Simulation summary

A Cl atom (bonded to Si; one of 2 alike) of intact adsorbed SiCl2 on amorphous Al₂O₃ with a surface OH density of 7.2 nm⁻² (surface coverage 0.90 nm⁻²) was studied in r2SCAN on r2SCAN+rVV10 geometries (remark: one small patch, and a learned potential made the glass; the surface is metastable, as it has a lower form; at best metastable, as a reacted form is lower; a bond of the surface opens), where its Bader effective charge of chlorine in the ground state equals -0.77 e, its Bader charge on Cl in the core-hole state, including the charge of the hole equals 0.01 e, its adsorbate's uptake of Bader electrons in response to core ionisation (overstates the charge transfer) equals 0.13 and its CLS_max − CLS_min for Cl 2p3/2 over like atoms (initial state) equals 0.06 eV. the Σ55 (9-52)[11-2] symmetric tilt grain boundary in fcc Al was studied in DFT (PBEsol) (remark: the same calculation in r2SCAN missed its lab check), where its γ_GB equals 0.541 J/m². gaseous AsO2H (name: hydridodioxoarsenic) was studied in ωB97M-V//ωB97X-D3(BJ) (remark: not checked against measurements), where its vertical ionisation energy (VIE) equals 11.80 eV, its AIE equals 11.34 eV, its EA_v equals 0.73 eV and its adiabatic electron affinity E_ea equals 2.10 eV. One Kr atom in phosphosilicate glass with one P to eight Si (modelled as Si32P4O74) (at one cell's bottleneck, in a ring of 9 Si and 9 O atoms, centred 1.37 Å from the nearest atom of the undisturbed glass, closest contact Kr to O 2.73 Å) was studied in transition-state theory on r2SCAN+rVV10 (remark: not checked against measurements; the glass is a bond-switching model; uncertain by an order of magnitude or more; a real film may be far more permeable), where its log10 of that cell's dilute-gas permeability in mol/(m s Pa) at 25 °C equals -40.0, its log10 of that cell's dilute-gas permeability in mol/(m s Pa) at 200 °C equals -30.5, its log10 of that cell's dilute-gas permeability in mol/(m s Pa) at 400 °C equals -25.7 and its log10 of that cell's dilute-gas permeability in mol/(m s Pa) at 900 °C equals -20.8. An S atom (in F3S; bonded to 3 F, and to Ru of the surface) of reacted SF6 (split into F3S (on Ru) and 3 × F (on Ru)) on bare Ru(0001) surface (surface coverage 0.99 nm⁻²) was studied in PBEsol ΔSCF on r2SCAN+rVV10 geometries (remark: its lab check passed, but had no case like this; other products may be lower), where its E_B(S 2p3/2) (E_F = 0, calibrated to one experimental line) equals 166.99 eV. An In atom (bonded to 5 O; 2.57 Å from the defect) at interstitial H (charge -1; as H on metal; nearest metals In at 1.8 Å, In at 1.9 Å, In at 2.6 Å, Zn at 3.2 Å and In at 3.6 Å) in a-InGaZnO₄ (cooling rate 270 K/ps) was studied in HSE06 on r2SCAN geometries (remark: such values missed their lab check, which had only other elements; a learned potential made the glass; usually not the lowest form at this charge), where its ¹¹⁵In NMR quadrupolar coupling parameter C_Q equals -262 MHz. Within PBEsol on HSE06 geometries, N on O's site next to interstitial F in alpha-quartz SiO2 [P3221] (charge +1, spin 1/2, about C1 symmetry, nucleus: F with 1 N at 1.33 Å, part of the defect, 1.33 Å from the atom with the most spin) is found to have a spin-up minus spin-down electron count in the atom's Voronoi cell of 0.164 electrons. A C atom (bonded to H, O and 2 C) of intact adsorbed AlMe2(OiPr) on bare Ir(111) surface (surface coverage 0.98 nm⁻²) was studied in r2SCAN+rVV10 (remark: partly dissociated, with a bond stretched by over 18%), where its C–H bond length equals 1.11 Å, its C–O bond length equals 1.44 Å, its internuclear distance of the carbon-carbon bond equals 1.51 Å and its vertical offset Δz from the highest non-H atom of the pre-adsorption surface equals 3.0 Å. Within r2SCAN+rVV10, the reaction Si-N + NH3 → Si-NH2 + H-N of one molecule with one Si-N bond in a-Si₃N₄ (averaged over 3 representative bonds) (remark: barely checked against measurements; a learned potential made the glass; probably about 0.2 eV too low, to judge by coupled cluster on molecules; many such bonds gave no path; at some sites the attacked bond doesn't fully break; at some sites a higher saddle may lie on the way) is found to have a transition-state energy relative to the gas-phase molecule and pristine glass of 2.69 eV. Within HSE06 (relaxed in HSE06), oxygen vacancy (V_O) in amorphous indium gallium zinc oxide with In:Ga:Zn = 2:1:1 (remark: a learned potential made the glass; not checked against measurements; the RPA puts such levels lower in energy) is found to have a standard deviation over samples of the +2/0 transition level, between each charge's most stable site of 0.14 eV. Cu₅Sn₂Te₇ [C2, no. 5] (crystal structure from r²SCAN, cell edges b, c, a in order of increasing length) was studied in HSE06 + Boltzmann transport with a constant mean free path (remark: the same calculation in r2SCAN missed its lab check; without dispersion, so weakly bound layers or chains may lie too far apart), where its apparent carrier density 1/(e·abs(⟨R_H⟩)) at 295 K equals 0.356 ×10²² cm⁻³ and its Hall mobility per nanometre of carrier mean free path (T = 295 K) equals 3.93 cm² V⁻¹ s⁻¹. A surface O atom (bonded to H and 2 Zr; 0.1 Å above the adsorbate-free surface's top heavy atom) beside reacted HCl (split into Cl (on Zr) and H (on O)) on bare, unpassivated (1̄11) surface of the monoclinic polymorph of ZrO₂ (surface coverage 0.75 nm⁻²) was studied in r2SCAN on r2SCAN+rVV10 geometries (remark: other products may be lower), where its Bader effective charge of oxygen in the ground state equals -1.31 e and its Bader charge on O in the core-hole state, including the charge of the hole equals -0.84 e. The reaction SiH2CH3* + H* → SiH2* + CH4(g) (elimination from an adsorbed fragment; the group's CH3 leaves with the other site's H) at neighbouring atoms of two dimers in one row (Si-SiH2CH3 and Si-H) on otherwise H-covered Si(001) with a (2×1) reconstruction (2.36 nm² simulation cell) was studied in HSE06-D3(BJ)//r2SCAN+rVV10 (remark: not checked against measurements; the path's product lies well above the lowest), where its reverse activation energy from the adsorbed products equals 0.43 eV. Within r2SCAN on r2SCAN+rVV10 geometries, a C atom (bonded to H and 2 C, and to W of the surface; C-C 1.43 to 1.46 Å, C-surface W 2.52 Å; one of 3 alike) of intact adsorbed benzene on bare W(110) surface (surface coverage 0.88 nm⁻²) is found to have a Bader effective charge of carbon in the ground state of -0.26 e, a Bader charge on C in the core-hole state, including the charge of the hole of -1.24 e, an adsorbate's uptake of Bader electrons in response to core ionisation (overstates the charge transfer) of 0.81 and a CLS_max − CLS_min for C 1s over like atoms (initial state) of 0.08 eV. Within DD-r2SCAN, interstitial N in 4H-SiC [P63mc] (net spin 0 μB at charge +1 and 1 μB at charge 0) is found to have a ΔQ in the one-dimensional configuration coordinate diagram (+1/0) of 0.75 amu^½ Å and a ΔR_max between charge states +1 and 0 of 0.08 Å. an unsupported (011) nanosheet comprising 4 cationic layers of orthorhombic Pca21-HfO₂ (polarization along c, 1 OH⁻ adsorbed on the positive surface and 1 H⁺ on the negative surface per 37 Å² cell) was studied in one-shot HSE06 on r2SCAN+rVV10 orbitals and geometries (remark: not checked against measurements; sensitive to the arrangement of H; the k-mesh can miss a band edge), where its ionization energy at the positive polar face equals 7.79 eV, its ionization potential of the negatively polarized surface equals 6.63 eV, its electron affinity (positive polarization face) equals 2.42 eV, its EA of the negatively polarized surface equals 1.25 eV and its calculated E_gap (counting any surface states) equals 5.37 eV. The reaction [C5H13O2Si]* + Ru(tmm)(CO)3 → [C5H13O2Si]Ru(tmm)(CO)2* + CO (Ru(tmm)(CO)3 = tricarbonyl(trimethylenemethane)ruthenium) at a full inhibitor layer of trimethoxy(propyl)silane (bound by Si(nPr)(OMe)3 + H* → SiC5H13O2* + CH4O; 1.8 per nm²) on TiN(111) surface with a full O monolayer at bulk-continuation N sites, one in three O present as O-H (1.62 nm² supercell, gas pressure 10 Pa) was studied in transition-state theory on optB88-vdW//r2SCAN+rVV10 (remark: not checked against measurements; with estimated vibrations), where its activation energy of the reaction from the adsorbed state, from the local Arrhenius slope at 250 °C equals 1.96 eV, its log10 k_fwd (k_fwd in s⁻¹, adsorbed reactant) at 250 °C equals -5.6, its decadic logarithm of the reverse reaction rate constant, k in s⁻¹, at 250 °C equals 9.1, its E_A (Arrhenius) for volatile product desorption at 250 °C equals 0.21 eV, its log10[k_des(product) (s⁻¹)] at 250 °C equals 11.7 and its log10 of the reaction probability per surface collision at 250 °C equals -16.7. Within ωB97M-V//ωB97X-D3(BJ), gaseous Ti(MeCp)I2 (name: diiodo(methylcyclopentadienyl)titanium) (remark: not checked against measurements) is found to have an adiabatic electron affinity E_ea of 2.03 eV. Within LDA on r2SCAN+rVV10 geometries, a shorted capacitor of wurtzite AlN (0001) between Pt(111) electrodes (8 cation planes thick, fcc Pt strained to fit the film, abrupt single-domain model) (remark: the same calculation in r2SCAN+rVV10 missed its lab check; an electrode reconstructed; includes any change in the interface's bonding) is found to have a change in electron barrier height on polarisation reversal (pointing away from the electrode minus towards it) of 0.06 eV. La-substituted Ga₀.₇₅Sc₀.₂₅N in the zinc blende structure, with a La cation site fraction of 16.7% (σ = 0, single SQS configuration, Ga₂₈Sc₁₂La₈N₄₈) was studied in DFT (LDA) (remark: not checked against measurements), where its energy relative to the wurtzite phase equals 44.0 meV per formula unit. layered hexagonal (held flat) GaN with Gd on 41.7% of the cation sites (stress-free, one quasi-random Ga28Gd20N48 cell) was studied in r2SCAN+rVV10, where its volume/cation equals 28.27 Å3 and its c/a equals 1.337. Within r2SCAN+rVV10//rev-vdW-DF2, gaseous Be(BH4)2 in the saturated vapor over solid Be(BH4)2 (chain-type crystal, SG I41cd, 8 f.u./primitive cell) (remark: the same calculation in rev-vdW-DF2 missed its lab check on differences between like compounds; melting and decomposition are ignored) is found to have a gas-phase mole fraction at the 1 Torr saturation temperature of 1. An O atom (bonded to 2 In and 2 Ga; 3.67 Å from the defect) at an O vacancy holding one H (charge +1; as H on metal; the missing O was bonded to 3 In and 1 Zn; nearest metals In at 2.0 Å, In at 2.2 Å, Zn at 2.3 Å, In at 2.4 Å and Zn at 3.2 Å) in amorphous phase of In-Ga-Zn-O with 4:1:1 cation stoichiometry was studied in HSE06 on r2SCAN geometries (remark: such values missed their lab check; a learned potential made the glass), where its oxygen-17 quadrupolar coupling C_Q equals 3.56 MHz. Within ωB97M-V//ωB97X-D3(BJ), gaseous MoCp(CO)2⁺ (triplet, cation of: dicarbonyl(cyclopentadienyl)molybdenum) (remark: the singlet is spin-contaminated, so the true gap may differ much; a ground state's spin is unsure) is found to have a relative electronic energy of the singlet (triplet = 0) of 0.06 eV. the reaction MoCpCl* → MoCl* + (Cp)* on Mo(110) was studied in rev-vdW-DF2, where its breaking Mo-C bond distance at the TS equals 3.44 Å, its ν_imag of the transition state (magnitude, slab frozen) equals 102 cm^-1, its net Bader charge on the adsorbate in the activated complex equals -1.37 e and its ZPVE correction to the forward barrier height equals 0.02 eV. Within DFT (PBEsol), diffusion of the Ta_Rh-V_Rh complex in Rh (path: the lowest for long-range travel) (remark: a rival form or path lies close; this method missed its lab check) is found to have a migration volume (positive if pressure raises the barrier) of 2.8 Å3, a dE_m/dε for in-plane biaxial strain, (111) plane (ε > 0 in tension, min. over orientations) of -98 meV/%, a biaxial strain sensitivity of the activation energy for migration, (111) plane, tension positive, signed maximum over orientations of -55 meV/%, a (∂E_m/∂ε)_min over orientations, uniaxial stress along [100], tension positive of -141 meV/% and a maximum strain derivative of the migration barrier over orientations, uniaxial stress along [100] (tensile strain positive) of 54 meV/%. cerium-doped Hf₀.₅Zr₀.₅O₂, orthorhombic, space group Pbcn (No. 60), 6.25% cation-site doping (σ = 0, single SQS configuration, Hf₁₅Zr₁₅Ce₂O₆₄) was studied in r2SCAN+rVV10, where its effective coordination number (ECN) of Ce equals 5.8, its mean interatomic distance from Ce to its bonded neighbors equals 2.235 Å, its effective coordination number (ECN) of Hf equals 5.8, its mean interatomic distance from Hf to its bonded neighbors equals 2.084 Å, its effective coordination number (ECN) of Zr equals 5.8 and its mean interatomic distance from Zr to its bonded neighbors equals 2.095 Å. gaseous CuCp2 (name: bis(cyclopentadienyl)copper) was studied in ωB97M-V//ωB97X-D3(BJ) (remark: not checked against measurements; the double hybrid and the other functionals disagree), where its electron affinity (adiabatic, anion rearranged) equals 2.18 eV. Within DFT (r2SCAN), an extra Cd atom in fluorosilicate glass (SiOF) with 7% F (charge 0, mean over cells' lowest sites) (remark: this method missed its lab check; the glass is a bond-switching model) is found to have a nearest-neighbor distance of Cd of 3.13 Å. Within scalar-relativistic PBE0, a neutral Li atom interacting with a neutral Xe atom in vacuum (lowest-lying state found, measured from the free-atom dissociation limit) (remark: not checked against measurements) is found to have an interaction energy at a separation of 2.4 Å of 0.455 eV, an interaction energy at a separation of 2.6 Å of 0.265 eV, an interaction energy at a separation of 2.8 Å of 0.166 eV, an interaction energy at a separation of 3 Å of 0.110 eV, an interaction energy at a separation of 3.25 Å of 0.066 eV and an interaction energy at a separation of 3.5 Å of 0.039 eV. Within r2SCAN+rVV10, one V atom on free-standing monolayer 1H-MoS2 with O in place of one S of the upper face (where it lands from above) (remark: this method missed its lab check) is found to have a z (mid-plane of the sheet = 0) of 2.16 Å. Within ωB97M-V//ωB97X-D3(BJ), I atom loss from gas-phase AlF₂I⁻ to give AlF₂⁻ (remark: not checked against measurements) is found to have a ΔE_diss(0 K) of 2.57 eV.